Calculated properties

TaScS6 in Pm, sheet, 1L by LDA (remark: doubtful) → WF 4.6 eV